We ran v2-sregTM on SnHgK2SSe3 (space group No. 8) and found that its calculated E_g^dir is 0.995 eV.
When ZnPt2Ni (space group No. 123) (at the lattice parameters of NiCu2Zn) is calculated with GGA-PBEsol, the near-Fermi-level density of states (DOS, window half-width ≈ 0.2 eV) is 0.924 states/eV per atom and the max. atomic spin moment m_s is 0.000 μB.
When BaTiF6 (space group Cmme) is calculated with SevenNet-l3i5+D3(BJ) (machine-learned potential), the cell volume per atom is 14.2 Å³ per atom.
When Ag2Cs3Cl2Br3 (space group No. 139) is calculated with DD-r2SCANH, the calculated bandgap is 5.39 eV.
We ran r2SCAN+D3(BJ) on MgIn2Se4 (space group I422) (remark: doubtful) and found that its one-third of the trace of the high-frequency dielectric tensor is 8.193 and its zero-frequency electronic refractive index (directional average) is 2.862.
When ordered Mg0.5Zn0.5Se0.75S0.25 (space group No. 5) is calculated with PET-OMat-S (machine-learned potential), the cell volume per atom is 24.3 Å³ per atom.
We ran GGA-PBEsol on AuNiY2C (space group No. 123) and found that its (ρλ)_ab is 15.58 10⁻¹⁶ Ω m², its ρλ along the c-axis is 7.540 10⁻¹⁶ Ω m², its Poisson's ratio (Hill) is 0.306, its v_L (polycrystal) is 4.805 km/s, its transverse wave speed c_T in a polycrystalline solid is 2.542 km/s and its Debye temperature Θ_D from the average sound velocity is 324.2 K.
When CdZn2Se3 (space group Imm2) (at 1 GPa) is calculated with r²SCAN, the cell parameter a is 4.071 Å, the b-axis length is 12.27 Å, the c-axis lattice parameter is 5.814 Å, the ρ is 5.489 g/cm^3, the mean nearest-neighbour (NN) spacing is 2.471 Å and the minimum distance from Se to its nearest neighbors is 2.439 Å.